{"formula": "α-cristobalite SiO2(101) with a single-silanol surface concentration of 4.9 × 10¹⁴ cm⁻²", "case": "reaction O-TaCl3(OH)* + H2O → O-TaCl2(OH)2* + HCl (co-reactant's ligand exchange; following O-H* + TaCl5 → O-TaCl4* + HCl and then O-TaCl4* + H2O → O-TaCl3(OH)* + HCl; the grafted Ta is bonded to one O and one OH of the surface), 1.63 nm² cell", "xc": "RPBE//r²SCAN+rVV10", "remark": "not checked against measurements; includes a rearrangement of the surface", "E_ads before reaction (negative = bound) [eV]": -0.64}
{"formula": "Si(100)-(2×1), with one Cl on each dimer atom", "case": "etch step (*Ge)(*Si)(*SiCl)SiCl + Cl(g) → (*Ge)(*SiCl)SiCl2 + *Si• (Cl• breaking the Si-Si back bond; Ge in place of one of the site's Si neighbours), 1.18 nm² cell", "xc": "HSE06-D3(BJ)//r²SCAN+rVV10 with a ωB97M-V cluster correction", "remark": "not checked against measurements; without the halogen atom's spin-orbit coupling", "reactant adsorption energy before reaction (negative means binding) [eV]": -0.10, "reaction energy from the separated reactants to the product [eV]": -1.37}
{"formula": "unpassivated, adsorbate-free Ge(001) surface, 2×1", "case": "reaction GeH3CH3(g) → GeH2CH3* + H* (dissociative adsorption) at the two atoms of one dimer (bare Ge and bare Ge), 2.56 nm² cell", "xc": "rev-vdW-DF2//r²SCAN+rVV10", "remark": "not checked against measurements", "reactant adsorption energy (negative if bound) [eV]": -0.45, "reaction energy relative to the separated reactants [eV]": -1.38}